| formula | system | method | remark | molecular adsorption energy (negative if bound) [eV] |
|---|---|---|---|---|
| amorphous Si<sub>3</sub>N<sub>4</sub> surface with 4.3 NH<sub>2</sub> nm⁻² and 4.3 NH nm⁻² | MoCl5 adsorbed on a full inhibitor layer of hexafluoroacetylacetone (enol) (bound by Hhfac + NH2* → C5HO2F6* + NH3; 1.7 per nm²), less one molecule per cell,, slab cell with a surface area of 1.16 nm² | HSE06-D3(BJ)//r2SCAN+rVV10 | not checked against measurements; one patch of a glass that a learned potential made; the slab has a lower form | -1.46 |
| bare W(110) | Si2Cl6 adsorbed on a full inhibitor layer of (dimethylamino)trimethylsilane (bound by SiMe3(NMe2) → SiC5H14N* + ½ H2; 2.0 per nm²), less one molecule per cell,, 1.48 nm² cell | r2SCAN+rVV10 | not checked against measurements | -0.90 |
| methyl-terminated amorphous SiO<sub>2</sub> with residual OH (2.8 Si-CH<sub>3</sub> and 1.4 OH per nm²), a model of SiOCH | (diethylamino)trimethylsilane adsorbed, slab cell with a surface area of 1.45 nm² | HSE06-D3(BJ)//r2SCAN+rVV10 | not checked against measurements; one patch of a glass that a learned potential made; the slab may have a lower form | -0.93 |
| clean (0001) surface of ruthenium | RuO4 adsorbed on a full inhibitor layer of butylphosphonic acid (bound by BuPO3H2 → PC4H10O3* + ½ H2; 5.7 per nm²), slab cell with a surface area of 1.57 nm² | rev-vdW-DF2//r2SCAN+rVV10 | not checked against measurements; the adsorbed precursor is ionized, so this holds only at about one per cell; the reference layer relaxed to a lower form | -1.00 |
| a-Al<sub>2</sub>O<sub>3</sub> with an OH site density of 7.2 sites/nm² | tetrakis(dimethylamido)molybdenum adsorbed on a full inhibitor layer of (dimethylamino)trimethylsilane (bound by SiMe3(NMe2) + H* → SiC3H9* + C2H7N; 2.7 per nm²), less one molecule per cell,, slab cell with a surface area of 1.11 nm² | rev-vdW-DF2//r2SCAN+rVV10 | not checked against measurements; one patch of a glass that a learned potential made; the slab has a lower form | -0.77 |
| clean (110) surface of molybdenum | Mo(CO)6 adsorbed on a full inhibitor layer of aniline (bound by aniline → C6H6N* + ½ H2; 2.6 per nm²), less one molecule per cell,, slab cell with a surface area of 1.54 nm² | rev-vdW-DF2//r2SCAN+rVV10 | not checked against measurements | -0.48 |
| a-HfO<sub>2</sub> with an OH site density of 6.7 sites/nm² | bis(cyclopentadienyl)dimethylhafnium adsorbed on a full inhibitor layer of bis(dimethylamino)dimethylsilane (bound by SiMe2(NMe2)2 + H* → SiC4H12N* + C2H7N; 1.7 per nm²), slab cell with a surface area of 1.19 nm² | rev-vdW-DF2//r2SCAN+rVV10 | not checked against measurements; one patch of a glass that a learned potential made | -0.52 |
| clean TiN (100) facet | tetrakis(dimethylamido)zirconium adsorbed on a full inhibitor layer of butanethiol (bound by BuSH → C4H9S* + ½ H2; 5.6 per nm²), slab cell with a surface area of 1.78 nm² | optB88-vdW//r2SCAN+rVV10 | not checked against measurements; the reference layer relaxed to a lower form | -0.75 |
| clean (111) surface of copper | (cyclopentadienyl)tris(dimethylamido)hafnium adsorbed on a full inhibitor layer of methanethiol (bound by MeSH → CH3S* + ½ H2; 6.1 per nm²), less one molecule per cell,, slab cell with a surface area of 1.48 nm² | optB88-vdW//r2SCAN+rVV10 | not checked against measurements | -1.07 |